Task: estimate the DFT-r2SCAN result for the orthorhombic PtAu₅Cu₆(001) surface (Immm) (17.7 Å thin film).
Answer: surface energy 1.36 J m⁻²

Task: estimate the DFT (LDA) result for the trigonal CaMg₂AsSb(112̄0) surface (P3m1) (13.5 Å thin film) (remark: doubtful: it includes the strain energy of another functional's geometry).
Answer: surface energy 0.80 J m⁻²

Q: What does SevenNet-0+D3(BJ) (machine-learned potential) give for the tetragonal Hg₄ZnS₅(100) surface (I4̄m2) (6.1 Å thin film)?
A: The surface energy is 0.42 J m⁻².

Q: What does SevenNet-0 (machine-learned potential) give for the monoclinic HfSnO₄(010) surface (P2/c) (11.5 Å thin film)?
A: The surface energy is 1.32 J m⁻².

Q: What does SevenNet-l3i5 (machine-learned potential) give for the orthorhombic CuGeNO(010) surface (Pmc2₁) (13.5 Å thin film)?
A: The surface energy is 1.33 J m⁻².

Task: estimate the HISS+SOC result for the (100) surface of IrBiS (Pca21) (9.2 Å film) (remark: doubtful: it includes the strain energy of another functional's geometry).
Answer: surface energy 1.07 J m⁻²

Task: estimate the DFT-PBEsol result for the monoclinic Ca₂Ni₂Ge(010) surface (C2/c) (11.0 Å thin film).
Answer: surface energy 1.12 J m⁻²

Task: estimate the DFT-r2SCAN result for the (110) surface of Sc3Ir2Zn (P4/mmm) (9.0 Å film).
Answer: surface energy 1.69 J m⁻²

Q: What does DFT-r2SCAN give for the (11-20) surface of SrAgBi (R-3m) (10.0 Å film) (remark: doubtful: it includes the strain energy of another functional's geometry)?
A: The surface energy is 0.59 J m⁻².

Task: estimate the DFT-r2SCAN result for the (10-11) surface of Na2ThP2 (P-3m1) (10.1 Å film).
Answer: surface energy 0.56 J m⁻²

Q: What does DFT (LDA) give for the rhombohedral Sc₄Pt₂Ag(0001) surface (R3̄m) (22.2 Å thin film) (remark: doubtful: it includes the strain energy of another functional's geometry)?
A: The surface energy is 1.35 J m⁻².

Task: estimate the DFT-PBEsol result for the hexagonal BaSr₂Ag₆(101̄0) surface (P6/mmm) (7.1 Å thin film).
Answer: surface energy 0.77 J m⁻²

Q: What does r2SCAN+SOC give for the monoclinic Ta₃WMo(100) surface (C2/m) (13.1 Å thin film) (remark: doubtful: it includes the strain energy of another functional's geometry)?
A: The surface energy is 3.25 J m⁻².

Q: What does vdW-DF2 give for the (10-10) surface of Pd5Ni (R32) (5.4 Å film) (remark: doubtful: it includes the strain energy of another functional's geometry)?
A: The surface energy is 1.23 J m⁻².

Task: estimate the PBEsol+SOC result for the hexagonal manganese(II) selenide(112̄0) surface (P6₃/mmc) (3.8 Å thin film) (remark: not the ground state).
Answer: surface energy 0.41 J m⁻²

Q: What does DFT-r2SCAN give for the (111) surface of DyAl3 (Pm-3m) (9.7 Å film)?
A: The surface energy is 1.33 J m⁻².

Task: estimate the DFT-r2SCAN result for the orthorhombic TlCNS(010) surface (Pbcm) (16.7 Å thin film).
Answer: surface energy 0.17 J m⁻²

Task: estimate the MEAM (force field) result for the orthorhombic Mn₅FeCo₆(010) surface (Cmmm) (17.9 Å thin film).
Answer: surface energy 1.71 J m⁻²

Task: estimate the DFT (LDA) result for the hexagonal CoWP₂(112̄0) surface (P6₃/mmc) (8.2 Å thin film).
Answer: surface energy 2.85 J m⁻²

Q: What does HISS+SOC give for the trigonal PbAl₂ZrO₆(112̄0) surface (P3̄m1) (3.4 Å thin film) (remark: doubtful: it includes the strain energy of another functional's geometry)?
A: The surface energy is 0.36 J m⁻².

Task: estimate the DFT-HSE06 result for the monoclinic V₃WCr(001) surface (C2/m) (17.5 Å thin film) (remark: doubtful: it includes the strain energy of another functional's geometry).
Answer: surface energy 3.08 J m⁻²

Q: What does DFT-r2SCAN give for the trigonal In₃PSb₂(112̄0) surface (P3̄m1) (4.0 Å thin film) (remark: doubtful: it includes the strain energy of another functional's geometry)?
A: The surface energy is 0.27 J m⁻².

Task: estimate the SOGGA result for the monoclinic Zr₂PtGe₂(100) surface (C2/m) (8.9 Å thin film) (remark: doubtful: it includes the strain energy of another functional's geometry).
Answer: surface energy 2.07 J m⁻²

Q: What does BEEF-vdW give for the (100) surface of Sr2TiO3F2 (P4/nmm) (5.6 Å film) (remark: doubtful: it includes the strain energy of another functional's geometry)?
A: The surface energy is 0.71 J m⁻².

Task: estimate the PET-MAD-S 1.6 (machine-learned potential) result for the (001) surface of V11Ru (Immm) (6.2 Å film).
Answer: surface energy 2.91 J m⁻²

Q: What does MACE-MPA-0 (machine-learned potential) give for the tetragonal Ti₄CrPd₃(110) surface (P4/mmm) (4.1 Å thin film)?
A: The surface energy is 1.71 J m⁻².

Q: What does HSE03 give for the tetragonal Sc₂RuSn(110) surface (P4/mmm) (9.1 Å thin film) (remark: doubtful: it includes the strain energy of another functional's geometry)?
A: The surface energy is 1.47 J m⁻².

Task: estimate the vdW-DF3-opt1 result for the (100) surface of HfPd2Cu (I4/mmm) (9.8 Å film) (remark: doubtful: it includes the strain energy of another functional's geometry).
Answer: surface energy 2.29 J m⁻²

Task: estimate the r2SCAN+rVV10 result for the tetragonal Hf₂Au₃Cu(110) surface (P4mm) (4.9 Å thin film).
Answer: surface energy 1.51 J m⁻²

Q: What does DFT-HSE06 give for the rhombohedral CoNi₃(101̄0) surface (R3̄m) (5.6 Å thin film) (remark: doubtful: it includes the strain energy of another functional's geometry)?
A: The surface energy is 1.58 J m⁻².

Q: What does r2SCAN+SOC give for the rhombohedral Y₂Pt₆P(101̄1) surface (R3̄m) (14.0 Å thin film) (remark: doubtful: it includes the strain energy of another functional's geometry)?
A: The surface energy is 1.46 J m⁻².

Task: estimate the WC result for the monoclinic AuCu₂NiSn₂(100) surface (C2/m) (13.0 Å thin film) (remark: doubtful: it includes the strain energy of another functional's geometry).
Answer: surface energy 1.06 J m⁻²